Simulation summary

α-quartz silica, N_O-Al_Si pair, charge 0, spin 1, about C1 symmetry, nucleus: O with 2 Si at 1.59 to 1.62 Å, 2.68 Å from the atom with the most spin | HSE06 | integrated p spin density inside the atomic PAW sphere 0.031 electrons
monoclinic hafnia, Mn_Hf, charge +1, spin 2, about C1 symmetry, nucleus: O with 1 Mn at 2.07 Å and 3 Hf at 2.20 to 2.54 Å, 2.07 Å from the atom with the most spin | HSE06 (remark: the ground state is unsure) | integrated p spin density inside the atomic PAW sphere 0.058 electrons
β-silicon nitride, Fe_Si, charge -1, spin 5/2, about Cs symmetry, nucleus: N with 2 Si at 1.69 Å and 1 Fe at 1.90 Å, 1.9 Å from the atom with the most spin | HSE06 | integrated p spin density inside the atomic PAW sphere 0.099 electrons
alpha-aluminum oxide, Hᵢ-F_O pair, charge +1, spin 1/2, about C1 symmetry, nucleus: O with 4 Al at 1.84 to 1.99 Å and 1 H at 2.04 Å, 2.04 Å from the atom with the most spin | HSE06 (remark: this charge is never the stable one) | integrated p spin density inside the atomic PAW sphere 0.042 electrons